Computed values

InGa6AlN8 (Pm), +1% biaxial strain in the (010) plane, other dimensions held by GFN1-xTB (tight binding) => energy relative to the unstrained cell 1.859 meV/atom, mean in-plane stress, positive in tension 2.188 GPa
TaWMoSi6 (Cm), +1.5% shear strain between [100] and [010] by SevenNet-0 (machine-learned potential) => energy relative to the unstrained cell 0.512 meV/atom, shear stress 0.815 GPa
Mg2PBr (R3m), -1% biaxial strain in the (11-20) plane by DFT-PBE => energy relative to the unstrained cell 0.660 meV/atom, mean in-plane stress, positive in tension -0.360 GPa
Na3VO4 (I-42m), +2.4% biaxial strain in the (001) plane by DFT-PBE => energy relative to the unstrained cell 2.588 meV/atom, mean in-plane stress, positive in tension 1.087 GPa
α-quartz silica, +2% biaxial strain in the (0001) plane, other dimensions held by DFT-PBEsol => energy relative to the unstrained cell 1.602 meV/atom, mean in-plane stress, positive in tension 1.355 GPa
ordered Mg0.5Zn0.5O (R3m, rhombohedral), -1.2% uniaxial strain along [11-20] by rigid-ion Morse (force field) => energy relative to the unstrained cell 0.503 meV/atom, uniaxial stress, positive in tension -1.163 GPa
Cd4S3Te (P3m1), -2.4% biaxial strain in the (0001) plane by DFT (r2SCAN) => energy relative to the unstrained cell 9.649 meV/atom, mean in-plane stress, positive in tension -2.211 GPa
TbAg2Ga (Fm-3m, cubic), -2.4% uniaxial strain along [001] by PET-OMat-S (machine-learned potential) => energy relative to the unstrained cell 0.560 meV/atom, uniaxial stress, positive in tension -0.398 GPa
Ta3NiSi4 (Pm, monoclinic), -4.5% biaxial strain in the (001) plane, other dimensions held by RPBE => energy relative to the unstrained cell 94.80 meV/atom, mean in-plane stress, positive in tension -25.26 GPa
niobium phosphide (I41md, tetragonal), +3% uniaxial strain along [001] by PET-MAD-S 1.6 (machine-learned potential) => energy relative to the unstrained cell 7.859 meV/atom, uniaxial stress, positive in tension 5.309 GPa
Ta5Al2C3 (R-3m, rhombohedral), -2% biaxial strain in the (0001) plane by MACE-MPA-0 (machine-learned potential) => energy relative to the unstrained cell 16.52 meV/atom, mean in-plane stress, positive in tension -9.995 GPa
Sn4SSe2Te (Pmm2), +2% biaxial strain in the (001) plane by DFT-PBEsol => energy relative to the unstrained cell 6.140 meV/atom, mean in-plane stress, positive in tension 1.903 GPa
ordered HfSn0.5Si0.5O4 (I-4m2, tetragonal), -3% biaxial strain in the (001) plane by PET-OMAD-S (machine-learned potential) => energy relative to the unstrained cell 25.13 meV/atom, mean in-plane stress, positive in tension -11.88 GPa
A15 Nb3Au, -2% uniaxial strain along [111] by DFT-PBEsol => energy relative to the unstrained cell 2.989 meV/atom, uniaxial stress, positive in tension -2.785 GPa
Ca2Ti2MnO8 (C2/m, monoclinic), +2% biaxial strain in the (001) plane, other dimensions held by PET-OMat-S (machine-learned potential) => energy relative to the unstrained cell 8.108 meV/atom, mean in-plane stress, positive in tension 5.027 GPa
Ba2ScNbO6 (P4/mmm, tetragonal), -0.5% uniaxial strain along [110] by DFT (r2SCAN) => energy relative to the unstrained cell 0.339 meV/atom, uniaxial stress, positive in tension -1.304 GPa